Task: estimate the r2SCAN meta-GGA result for interstitial H in a non-crystalline In-Al-Zn mixed oxide (In:Al:Zn = 3:1:2 by moles of metal) (EF at the CBM, referenced to ½H2) (remark: a learned potential made the glass; not checked against measurements).
Answer: σ(E_f) at the most stable site across samples, q = +1 0.14 eV and standard deviation across samples of the formation energy at the most stable site in charge state -1 (hydride only for charge -1) 0.10 eV

Task: estimate the DD-PBE0 result for interstitial H in amorphous In2O3 (in cells of 150 atoms) (EF at the CBM, referenced to ½H2) (remark: a learned potential made the glass; not checked against measurements).
Answer: σ(E_f) at the most stable site across samples, q = +1 0.10 eV and standard deviation across samples of the formation energy at the most stable site in charge state -1 (hydride only for charge -1) 0.23 eV